| crystal | system | functional | remark | quadrupole coupling C_Q of ²H [MHz] | field-gradient asymmetry η |
|---|---|---|---|---|---|
| amorphous InGaZnO4 of low density (5.53 g/cm³) | H atom (neighbours In at 1.83 Å (which has 4 O), In at 2.13 Å (4 O); nearest O at 2.55 and 2.58 Å) at an O vacancy holding two H (charge +2; as one H on metal and a hydroxyl; the missing O was bonded to 2 In and 2 Zn; nearest metals In at 1.9 Å, In at 2.1 Å, Zn at 2.4 Å, Zn at 3.1 Å and Ga at 3.6 Å) | r²SCAN | such values missed their lab check, which had only other elements; a learned potential made the glass | 0.053 | 0.05 |